[Co(C2H7NO)(H2O)4]3+ (solvent: water), octahedral, singlet, ligand bound by 1 alcohol OH and 1 amine N, protonated at coordinated alcohol O; ligand, in any protonation state: ethanolamine; B3LYP-D4/C-PCM with no outer waters; bond length from Co to the ligand's alcohol OH 1.912 Å; bond length d(Co–N) to the amine donor 1.923 Å; d_min(Co–OH2) 1.920 Å; length of the longest cobalt–water bond 1.959 Å